First-principles data

HSE06 gives Ga2InAlO6 (R3) (remark: doubtful: it includes the strain energy of another functional's geometry) an energy of mixing ΔE$_{mix}$ (reference states: InGaO$_{3}$ and AlGaO$_{3}$, both in space group R3c) of 21.72 meV atom⁻¹.